Sc on Hf's site next to Y on Hf's site in monoclinic HfO2 in P21/c (charge -1, spin 1/2, about C1 symmetry, nucleus: O with 2 Hf at 2.02 to 2.04 Å and 1 Y at 2.29 Å, 2.7 Å from the atom with the most spin) was studied in DFT-HSE06 (remark: this charge is never the stable one), where its isotropic hyperfine parameter a for ¹⁷O equals -9.05 MHz, its anisotropic part b of the ¹⁷O hyperfine interaction (A∥ = a_iso + 2b) equals -10.0 MHz, its oxygen-17 quadrupole coupling constant (QCC) equals 1.78 MHz, its quadrupole asymmetry parameter equals 0.40, its spin density integrated over the atom's Voronoi cell equals 0.058 electrons and its spin-up minus spin-down s occupation in the atom's PAW sphere equals 0.002 electrons.